crystal, symmetry, case, method, result
Pt3Fe5, "P4/mmm, no. 123", "double counting: fixed, bands: r2scan, kelvin: 600", r2SCAN+DMFT at 600 K with a fixed double counting, relative change in resistivity for a tenfold reduction in the assumed scattering rate 5 %; DMFT power factor in the paramagnetic state at 600 K 0.7 μW/(cm K²); paramagnetic DMFT electronic thermal conductivity at 600 K 17.5 W/mK
AlCo4Mn3, "I4/mmm, no. 139", -, r2SCAN+DMFT at 600 K with a fixed double counting, relative change in resistivity for a tenfold reduction in the assumed scattering rate 3 %; DMFT power factor in the paramagnetic state at 600 K 1.8 μW/(cm K²); DMFT electronic thermal conductivity κe at 600 K 9.65 W/mK
MnWB2, "Amm2, no. 38", -, r2SCAN+DMFT at 600 K with a fixed double counting, relative change in resistivity for a tenfold reduction in the assumed scattering rate 25 %; DMFT power factor in the paramagnetic state at 600 K 0.0 μW/(cm K²); paramagnetic DMFT electronic thermal conductivity at 600 K 18.3 W/mK
Mn2CoAl, F-43m, -, r2SCAN+DMFT at 600 K with a fixed double counting, relative change in resistivity for a tenfold reduction in the assumed scattering rate 22 %; paramagnetic DMFT electronic thermal conductivity at 600 K 5.7 W/mK